Simulation summary

a-SiCN:H with 39 at.% H (modeled as Si₃₆N₂₂C₂₈H₅₄), reaction Si-CH3 + HF → Si-F + CH4 of one molecule with one Si-CH3 bond, prior to cleavage of a single 1.87 Å Si–C bond chosen for a low-lying transition state, molecule next to it, target Si bearing 2 N and 2 C, departing C bearing 3 H and 1 Si at 110°, 111° and 113° to that bond
functional: r2SCAN+rVV10
remark: the glass is a bond-switching model
net Bader charge of the silicon atom under attack: 2.94 e
Bader charge q(C) of the leaving atom: -0.74 e
Bader charge on the F atom of the molecule: -0.81 e
Bader charge of the transferred hydrogen: 0.70 e

CrB-type AlZr in Cmcm, no. 63, monocrystalline with (110) top facet, current flow along [001], zero surface specularity
functional: r2SCAN + a Boltzmann size-effect model
remark: not checked against measurements; its bulk resistivity comes from a calculation that missed its lab check
resistivity at 295 K for a film thickness of 5 nm: 58.8 μΩ·cm
resistivity at 295 K for a film thickness of 10 nm: 50.5 μΩ·cm
resistivity at 295 K for a film thickness of 20 nm: 46.2 μΩ·cm

gas-phase reaction SnMe3(OiPr) → SnMe3(OH) + propene
functional: transition-state theory on PBE0-D3(BJ)
remark: not checked against measurements
log10 of the high-pressure-limit rate constant in s⁻¹ at 200 °C: -13.9
log10 of the high-pressure-limit rate constant in s⁻¹ at 300 °C: -9.1
log10 of the high-pressure-limit rate constant in s⁻¹ at 400 °C: -5.6

gaseous ZrCpMe3, name: (cyclopentadienyl)trimethylzirconium
functional: ωB97M-V//ωB97X-D3(BJ)
C 2p weight in the hole orbital created by vertical ionization: 82 %
Zr 4d weight in the hole orbital created by vertical ionization: 10 %
root-mean-square radius of the orbital emptied on vertical ionisation: 2.3 angstrom

GeSi₃ in P4̄m2, no. 115, iridium substitutional on silicon, ordered alloy, Wyckoff position 1c coordinated by 4 Si atoms at 2.36 Å on average
functional: HSE06
remark: this method missed its lab check on levels
E_ZPL (electron capture, initial charge +1): 0.47 eV

zincblende InP, vacant indium site, charge -3, atom: P with 3 In at 2.53 Å, 2.2 Å from the defect
functional: PBEsol ΔSCF on r2SCAN geometries
remark: such values missed their lab check, which had only other elements; one k-point can split like atoms by about 0.3 eV
ΔBE(P 2p) vs. defect-free bulk: -1.12 eV

single gas-phase pair of neutral Na and K atoms, in the lowest electronic state located
functional: scalar-relativistic r2SCAN
ε_HOMO(R = 0.4 Å): -4.41 eV
ε_HOMO(R = 0.45 Å): -4.87 eV
ε_HOMO(R = 0.5 Å): -4.29 eV
ε_HOMO(R = 0.6 Å): -3.38 eV
ε_HOMO(R = 0.7 Å): -2.37 eV
ε_HOMO(R = 0.8 Å): -3.55 eV

wurtzite AlN, interstitial gallium diffusion, path: the lowest for long-range travel within one plane, charge +3
functional: PBEsol
remark: a rival form or path lies close; not checked against measurements
lowest eigenvalue of the saddle-point elastic dipole tensor relative to the orientation-averaged ground state (positive for lattice expansion): 2.1 eV
intermediate principal value of the saddle-point elastic dipole tensor relative to the orientation-averaged ground state (positive = expansive): 5.7 eV
largest eigenvalue of ΔPij = Pij(saddle) − ⟨Pij(ground state)⟩ averaged over orientations (positive for lattice expansion): 12.1 eV

unsupported (100) nanosheet comprising 6 cationic layers of orthorhombic Pca21-HfO₂, bulk P ∥ c, clean slab
functional: r2SCAN+rVV10
remark: not checked against measurements
mean QTAIM charge of the cations in cation plane 1 from the surface (top and bottom averaged): 2.59 e
mean QTAIM charge of the cations in cation plane 2 from the surface (top and bottom averaged): 2.65 e
mean QTAIM charge of the cations in cation plane 3 from the surface (top and bottom averaged): 2.66 e

hexagonal La2O3 in P-3m1, Br on O's site, on the 1a site with 6 La + 6 O neighbours at a mean 2.94 Å, with the pure elements as reservoirs
functional: r2SCAN with HSE06 band edges
remark: a lower state may be missing; not checked against measurements
energy of defect formation with the Fermi level at the gap centre: 2.77 eV
ground-state defect charge for EF − EV = Eg/2: 1 e

initially bare wurtzite ZnO(10-10), after replacing 0.7 O per nm² by 2 F each, 1.34 nm² cell
functional: rev-vdW-DF2//r2SCAN+rVV10
ΔE_vac vs. the unmodified surface (referenced to the potential deep in the slab): 0.22 eV

the gas-phase abstraction Cu(iPr-amd) + OH → Cu(CH3CH(CH2)NC(CH3)NCH(CH3)CH3) + H2O, iPr-amd: N,N'-diisopropylacetamidinate
functional: r2SCAN-D4//ωB97X-D3(BJ)
remark: the same calculation in ωB97M-V missed its lab check on activation energies; the saddle lies below the separated products
ΔH‡ (298 K, doublet path, vs. separated reactants): -140.2 kJ mol⁻¹

surface reaction Al(CH₃)₂(ads) + RuCl₄(ads) → Al(CH₃)₂Cl(ads) + RuCl₃(ads) on Al-terminated RuAl(100)
functional: r2SCAN+rVV10//rev-vdW-DF2
remark: this method puts whole depositions too far uphill; a bond is so stretched that an adsorbate may be little more than its pieces
reaction energy E_rxn, non-interacting separate adsorbates: -0.66 eV

HCl* on Co/Si-terminated CoSi(100) precovered with 8.5 Cl*/nm², supercell area of 1.17 nm²
functional: rev-vdW-DF2
remark: the surface itself rearranges
intra-adsorbate Cl–H bond length: 1.30 angstrom

Si₂(a) → 2 Si(a) over Rh(211)
functional: rev-vdW-DF2
remark: not checked against measurements; an adsorbate's atoms are at most weakly bonded to each other
reaction energy E_rxn, non-interacting separate adsorbates: -0.27 eV

solid Sn(C4H9)2(C4H6S2) (C4H9 has SMILES [CH2-]CCC, C4H6S2 has SMILES CC([S-])=C(C)[S-]), molecular crystal, sp. gr. P1̄, Z(primitive) = 4
functional: PBE0-D4//rev-vdW-DF2
remark: the same calculation in rev-vdW-DF2 missed its lab check on differences between like compounds
sublimation energy excluding zero-point and thermal contributions: 122.8 kJ mol⁻¹
ΔH_sub(298 K) estimated as ΔE_static − 2RT: 117.8 kJ mol⁻¹
D4 London dispersion contribution to the sublimation energy (no vibrations): 127.3 kJ mol⁻¹

adlayer of RuCp on Ru(10-15), supercell area of 1.35 nm²
functional: RPBE//rev-vdW-DF2
remark: not checked against measurements; a forced packing, past saturation
integral formation energy per adsorbate at 5.2 nm⁻², Ru(s)/CH₄(g)/H₂(g) references: 7.37 eV

wurtzite-structure Al₀.₇₅Sc₀.₂₅N with 6.25% cation-site occupancy by silicon and 2.08% charge-compensating metal-site vacancies, (0001) film, +3% biaxial strain, one Al₃₂Sc₁₂Si₃N₄₈ SQS
functional: r2SCAN+rVV10
remark: this method missed its lab check; functionals disagree widely
thickness-mode electromechanical coupling coefficient kt²: 35.2 %

beta-Si₃N₄, interstitial hydrogen atom next to an interstitial hydrogen atom, charge -1, spin 1/2, about Cs symmetry, nucleus: N with 3 Si at 1.71 to 1.75 Å, 1.75 Å from the atom with the most spin, mean of 2 alike, the lower in isotropic coupling's size of 2 such
functional: HSE06
remark: this charge is never the stable one
¹⁴N principal hyperfine coupling constant (smallest in magnitude): 10.1 MHz
principal component of A(¹⁴N) with the second-largest magnitude: 10.2 MHz
¹⁴N hyperfine A-tensor eigenvalue with the largest absolute value: 13.6 MHz
core spin-polarisation contribution to the ¹⁴N Fermi contact term: -0.62 MHz

tetragonal WSi₂
functional: r2SCAN
remark: not checked against measurements
ρ₀λ product along a (constant mean free path approximation): 55.2 ×10⁻¹⁶ Ω m²
product of bulk resistivity and electron mean free path for current along c, with constant mean free path: 45.2 ×10⁻¹⁶ Ω m²
product of bulk resistivity and electron mean free path, averaged over current directions, with constant mean free path: 51.4 ×10⁻¹⁶ Ω m²

an isolated pair of neutral V and Pb atoms, lowest electronic state found, head-on collision, by centre-of-mass energy
functional: scalar-relativistic LDA
remark: not checked against measurements; lacks spin-orbit coupling, which matters here
minimum interatomic separation R_min in a collision at 1 eV: 1.954 angstrom
minimum interatomic separation R_min in a collision at 3 eV: 1.859 angstrom
minimum interatomic separation R_min in a collision at 10 eV: 1.667 angstrom
minimum interatomic separation R_min in a collision at 30 eV: 1.434 angstrom
minimum interatomic separation R_min in a collision at 100 eV: 1.151 angstrom

gas-phase dissociative ionization e⁻ + InEt → In + C2H5⁺ + 2 e⁻
functional: PBE0-D3(BJ)//ωB97X-D3(BJ)
remark: not checked against measurements
thermochemical reaction threshold ΔE(0 K): 10.02 eV

antipolar orthorhombic (Pbca) ZrO2 with La on 12.5% of the cation sites and compensating vacancies on 3.12% of the O sites, with the dopants clustered on neighbouring sites, Zr₂₈La₄O₆₂ cell at its equilibrium lattice parameters
functional: r2SCAN
remark: not checked against measurements
shortest cell edge in the pseudocubic setting: 5.118 angstrom
intermediate pseudocubic lattice parameter: 5.202 angstrom
maximum pseudocubic lattice parameter: 5.313 angstrom

aqueous conversion of [Ni(OH)2(H2O)4] (octahedral, triplet) to [Ni(OH)2(H2O)3] (square pyramidal, triplet), balanced with H2O(l)
functional: PBE0-D3(BJ)/SMD//B3LYP-D4 with no outer waters
remark: not checked against measurements
ΔG° at 25 °C: -2.6 kJ mol⁻¹